Calculated properties

compound & symmetry & method & result \\
\hline
Mo$_2$O$_2$(PO$_4$)(P$_2$O$_7$) & #14 & r²SCAN+U & mean Bader atomic volume of molybdenum 9.3 Å^3; mean Bader atomic volume of phosphorus 2.8 Å^3; mean Bader atomic volume of oxygen 16.3 Å^3 \\
CrAu$_6$Zn$_2$ & #2 & r2SCAN meta-GGA & mean Bader atomic volume of chromium 11.4 Å^3; mean Bader atomic volume of gold 19.0 Å^3; mean Bader atomic volume of zinc 11.7 Å^3 \\
Ni9IrGe2 & P4/mmm & r2SCAN meta-GGA & mean Bader atomic volume of nickel 10.4 Å^3; mean Bader atomic volume of iridium 15.9 Å^3; mean Bader atomic volume of germanium 12.6 Å^3 \\
AgCsF6Te & P1 & r2SCAN meta-GGA & mean Bader atomic volume of cesium 35.0 Å^3; mean Bader atomic volume of silver 25.4 Å^3; mean Bader atomic volume of tellurium 16.1 Å^3; mean Bader atomic volume of fluorine 15.9 Å^3 \\